Computed values

At the GAM level, Ba3Bi4O9 (R32) shows a formation energy from the elements of -1.6 eV/atom.
According to MACE-MPA-0 (machine-learned potential), TiVMoRu (#216) has a formation energy from the elements of -0.4 eV/atom.
According to MS-B86bl, HfNiGe (#186) has a formation energy from the elements of -0.8 eV/atom.
At the DFT-PBEsol level, LaIn2 (#227) shows a formation energy from the elements of -0.5 eV/atom.
According to BLYP, NbNO (C2/m) has a formation energy from the elements of -2.0 eV/atom.
At the r2SCAN+SOC level, RhPt2Al2 (P-3m1) shows a formation energy from the elements of -0.9 eV/atom.
When Mg2SiO4 (forsterite, Pnma) is measured, the formation enthalpy is -2175.7 kJ/mol (298 K). According to DFT (LDA), Mg2SiO4 (P-3m1) (remark: doubtful: it includes the strain energy of another functional's geometry) has a formation energy from the elements of -3.2 eV/atom.
According to DFT-PBEsol, Na4IrO4 (#12) has a formation energy from the elements of -1.2 eV/atom.
According to DFT (LDA), TiNbC2 (P-6m2) has a formation energy from the elements of -0.6 eV/atom.
According to DFT-HSE06, NiCo2Ga3 (P4/mmm) has a formation energy from the elements of -0.2 eV/atom.
At the DFT-HSE06 level, ZrRhPtAu (#47) shows a formation energy from the elements of -0.9 eV/atom.
At the revTPSS level, La2Rh3Au (#166) shows a formation energy from the elements of -0.6 eV/atom.
At the AM05 level, Al6MoWCo4 (I4/mmm) (remark: doubtful: it includes the strain energy of another functional's geometry) shows a formation energy from the elements of -0.4 eV/atom.
At the DFT-r2SCAN level, Ta4C3O (#221) shows a formation energy from the elements of -0.8 eV/atom.
According to r2SCAN+rVV10, SrHg2Al2 (I4/mmm) has a formation energy from the elements of -0.4 eV/atom.
According to SevenNet-l3i5 (machine-learned potential), In2Al3As4Sb (#160) has a formation energy from the elements of -0.3 eV/atom.
At the PET-OMAD-S (machine-learned potential) level, Rb2TaSI5 (#107) shows a formation energy from the elements of -1.1 eV/atom.
At the MACE-MPA-0 (machine-learned potential) level, HfTi2 (#187) shows a formation energy from the elements of 0.1 eV/atom.
At the DFT-PBEsol level, Ba2SrCaCu (#123) shows a formation energy from the elements of 0.0 eV/atom.
At the TM level, CsRb3AuICl2 (Pm) shows a formation energy from the elements of -1.4 eV/atom.
At the rSCAN level, Pd5InSe (#123) (remark: doubtful: it includes the strain energy of another functional's geometry) shows a formation energy from the elements of -0.4 eV/atom.
According to PET-OMAD-S (machine-learned potential), W2MoSi6 (#21) has a formation energy from the elements of -0.5 eV/atom.
According to DFT-r2SCAN, Na2AgAuF4 (#6) has a formation energy from the elements of -1.9 eV/atom.
At the DFT-PBEsol level, RbInO2 (R-3m) shows a formation energy from the elements of -1.6 eV/atom.
At the DFT (LDA) level, HfTaTi2N4 (#139) (remark: doubtful: it includes the strain energy of another functional's geometry) shows a formation energy from the elements of -1.9 eV/atom.
At the DFT (LDA) level, ScTiN2 (R-3m) shows a formation energy from the elements of -2.6 eV/atom.
At the SevenNet-0 (machine-learned potential) level, Hg2SnGeAs4 (#121) shows a formation energy from the elements of 0.0 eV/atom.
At the revTPSS level, V4CN3 (#35) (remark: doubtful: it includes the strain energy of another functional's geometry) shows a formation energy from the elements of -1.0 eV/atom.
At the PET-OMat-S (machine-learned potential) level, ScRuNiGa (#216) shows a formation energy from the elements of -0.5 eV/atom.
According to r2SCAN+D4, K3NaS2 (#115) (remark: doubtful: it includes the strain energy of another functional's geometry) has a formation energy from the elements of -1.2 eV/atom.
At the DFT-r2SCAN level, Ti4AuSiC2 (#187) shows a formation energy from the elements of -0.8 eV/atom.
According to WC, Ge3S2Te (#164) (remark: doubtful: it includes the strain energy of another functional's geometry) has a formation energy from the elements of -0.2 eV/atom.